half-Heusler SnPtTh | r2SCAN | strongest IR peak position: 108 cm-1 | intensity of the strongest infrared line: 123 km/mol | total integrated IR intensity: 146 km/mol | highest infrared-active longitudinal optical mode frequency: 143 cm-1
orthorhombic CsBe4B3O9 [Pnma] | r2SCAN | vibrational contribution to the free energy at 50 K: 115 meV per atom | vibrational contribution to the free energy at 100 K: 114 meV per atom | vibrational contribution to the free energy at 200 K: 109 meV per atom | vibrational contribution to the free energy at 298 K: 99 meV per atom | vibrational contribution to the free energy at 600 K: 41 meV per atom | vibrational contribution to the free energy at 1000 K: -84 meV per atom
trigonal GeSiTe3 [P-31m], at T = 300 K | r2SCAN+rVV10 (remark: metallic, and in good metals electrons carry most of the heat; the lattice part leaves out scattering by electrons, so may be too high) | κ_L ∥ a (within one 100 nm grain): 2.2 W/(m K) | intragranular κ_lat along the b axis (grain size 100 nm): 2.2 W/(m K) | lattice thermal conductivity along the c axis within a single 100 nm grain: 0.60 W/(m K)
Nb2FeNiSn2 [I-42d] | HSE06 | high-frequency dielectric constant: 22.8 | n: 4.78 | Δn: 0.046 | optical reflectivity at photon energies below E_g: 0.427 | α_e: 22.1 Å³ per formula unit
cubic perovskite rubidium magnesium trifluoride | r2SCAN | binding energy E_b of the Frohlich hole polaron: 529 meV | electron polaron binding energy (Fröhlich model): 174 meV
K6CoS4 [P63mc], at 300 K | r2SCAN+rVV10 | force from third-order IFCs as % of that from second-order IFCs at classical thermal displacements: 26 | % of heat-carrying phonon scattering from 4ph processes: 7 | 100 × κ_C/(κ_P + κ_C): 15
tetragonal GaNaTe2 [I4/mcm] | r2SCAN+rVV10 | one-dimensional r.m.s. amplitude of vibration of sodium atoms at 298 K: 0.220 Å | one-dimensional r.m.s. amplitude of vibration of gallium atoms at 298 K: 0.125 Å | one-dimensional r.m.s. amplitude of vibration of tellurium atoms at 298 K: 0.127 Å
monoclinic CrAl3O6 [Pc] | r2SCAN+U | average on-site force constant of Al: 320 N/m | average on-site force constant of Cr: 442 N/m | average on-site force constant of O: 289 N/m